At the r2SCAN+rVV10 level, antipolar o-ZrO$_{2}$ (Pbca) with 6.25% In cation substitution compensated by 1.56% vacancies on the O sublattice (clamped to the polar phase's (001) plane at -2% biaxial strain, in its own lowest orientation, one quasi-random Zr30In2O63 cell) shows an average Bader charge of In of 2.00 e, an average Bader charge of Zr of 2.69 e and an average Bader charge of O of -1.34 e. According to r2SCAN+rVV10, antipolar o-HfO$_{2}$ (Pbca) with 6.25% In cation substitution compensated by 1.56% vacancies on the O sublattice (clamped to the polar phase's (001) plane at 0% biaxial strain, in its own lowest orientation, one quasi-random Hf30In2O63 cell) has an average Bader charge of In of 2.02 e, an average Bader charge of Hf of 2.73 e and an average Bader charge of O of -1.36 e.